With PET-OMAD-S (machine-learned potential), we obtain for Cs2 I9 Rb1 Sn3 (#164) a volume of 45.9 Å³ per atom.